Simulation summary

Calculations on Cd(H2PO4)2·2H2O [P21/c] with r2SCAN+rVV10 yield a hole density of states mass of 13 m_e, an effective density of valence states at 300 K of 1.2e+21 per cm³ and a distance to the next valence band of 0.00 eV.

Calculations on CaTaNb2O8 [Cmmm] with r2SCAN yield a Curie Weiss temperature of 307 K.

Calculations on tetragonal Sr2Mg3InSn4 [P-4m2, tetragonal] with r2SCAN yield a states at the Fermi level per eV per atom of its element (Sr 4d) of 0.10, a states at the Fermi level per eV per atom of its element (In 5s) of 0.20, a states at the Fermi level per eV per atom of its element (In 5p) of 0.13, a states at the Fermi level per eV per atom of its element (Sn 5s) of 0.041 and a states at the Fermi level per eV per atom of its element (Sn 5p) of 0.19.

With r2SCAN, we obtain for tetragonal La2Ni4AgGe3 [P-4m2, tetragonal] a mean Bader charge (La) of 1.56 e, a mean Bader charge (Ni) of -0.37 e, a mean Bader charge (Ag) of -0.34 e and a mean Bader charge (Ge) of -0.44 e.

With r2SCAN+rVV10, we obtain for SrCuBiAs [P4/nmm] a field gradient Vzz (Sr) of 0.63 ×10²¹ V/m², a field gradient's asymmetry (Sr) of 0.00, a quadrupole coupling size (Sr) of 4.67 MHz, a highest NQR line (Sr) of 0.779 MHz, a field gradient Vzz (Cu) of -0.20 ×10²¹ V/m² and a field gradient's asymmetry (Cu) of 0.00.

With r2SCAN, we obtain for tetragonal Rh2Ir3 [I4/mmm, tetragonal] a bulk modulus of 340 GPa.

With r2SCAN, we obtain for tetragonal Ba4PuN5 [I4, tetragonal] an electrons per atom (filled shells, Ba 5p) of 5.9, a band centre from the valence band top (filled shells, Ba 5p) of -12.82 eV, an electrons per atom (filled shells, Pu 6d) of 2.1, a band centre from the valence band top (filled shells, Pu 6d) of -2.68 eV, an electrons per atom (filled shells, Pu 5f) of 5.0 and a band centre from the valence band top (filled shells, Pu 5f) of -1.57 eV.

Calculations on orthorhombic BaInGa2Ge [Imm2, orthorhombic] with r2SCAN yield an electrons per atom (filled shells, Ge 4p) of 3.0 and a band centre from the Fermi level (filled shells, Ge 4p) of -3.27 eV.

Calculations on rhombohedral Hf2NbFe8Al [R3m, rhombohedral] with r2SCAN yield a resistivity times mean free path along worst axis of 17.0 ×10⁻¹⁶ Ω m² and a spin polarisation of current of 9 %.

Calculations on Rb3SiH7 [P4/mbm] with HSE06 yield a calculated band gap of 3.88 eV.

With r2SCAN, we obtain for NaPd3Ge2 [Imma] an elastic constant (C44) of 27.9 GPa, an elastic constant (C55) of 54.4 GPa and an elastic constant (C66) of 48.1 GPa.

With HSE06, we obtain for cubic KLi4Ag3Cl12 [Im-3, cubic] a sizes of the largest moments within atomic spheres (Ag) of 0.29 μB.

With r2SCAN, we obtain for orthorhombic CuZn2 [Cmcm, orthorhombic] a resistivity times mean free path along worst axis of 8.41 ×10⁻¹⁶ Ω m².

Calculations on orthorhombic Rb5AsS4Cl2 [Amm2, orthorhombic] with r2SCAN+SOC yield a valence spin splitting of 2 meV and a conduction spin splitting of 0.00 meV.

With HSE06, we obtain for Ba6ThO8 [Fm-3m] a calculated band gap of 4.09 eV.

With r2SCAN, we obtain for tetragonal Ba2Mg3In4Ga [P-4m2, tetragonal] (remark: metallic, and in good metals electrons carry most of the heat) a bulk over shear modulus of 1.82, a longitudinal sound speed of 3.55 km/s, a transverse sound speed of 2.00 km/s, a mean sound speed of 2.22 km/s, a Debye temperature of 216 K and a minimum lattice thermal conductivity of 0.45 W/(m K).

Calculations on hexagonal U2RhSi3 [P6/mmm, hexagonal] with r2SCAN yield a volume of 19.4 Å³/atom.

With r2SCAN, we obtain for EuB2O4 [Pbcn] an energy of formation of -2.87 eV/atom.

With r2SCAN, we obtain for orthorhombic LaY2Mg3Ir3 [Amm2, orthorhombic] an electrons per atom (filled shells, Ir 5d) of 8.4 and a band centre from the Fermi level (filled shells, Ir 5d) of -2.37 eV.

Calculations on tetragonal Ca2ZrIr4Ge3 [P-4m2, tetragonal] with r2SCAN yield a states at Fermi level with spin-orbit coupling of 0.47 per eV per atom.

Calculations on monoclinic C6H6AgN3O4 [P2_1/c, monoclinic] with r2SCAN+rVV10 yield a field gradient Vzz (Ag) of -16.1 ×10²¹ V/m² and a field gradient's asymmetry (Ag) of 0.16.

With r2SCAN+rVV10, we obtain for triclinic C18H34MnN4O14 [P-1, triclinic] an electron density of states mass of 6.1 m_e, an effective density of conduction states at 300 K of 3.8e+20 per cm³, a distance to the next conduction band of its spin of 0.20 eV, a distance to the conduction bottom of the other spin of 0.00 eV, a hole density of states mass of 11 m_e and an effective density of valence states at 300 K of 9.2e+20 per cm³.

Calculations on tetragonal Rb2AgCdF6 [I4/mmm, tetragonal] with r2SCAN yield a distance to the next valence band of its spin of 0.09 eV.

With r2SCAN, we obtain for rhombohedral Cu8AuSe6 [R-3, rhombohedral] a unscreened plasma energy of free electrons of 2.40 eV, a least unscreened plasma energy over polarisations of 1.60 eV, a lowest plasmon of 16.73 eV, a sunlight absorbed by an opaque piece of 63 %, a daylight through a 10 nm film of 45 % and a width of hyperbolic range of 0.00 eV.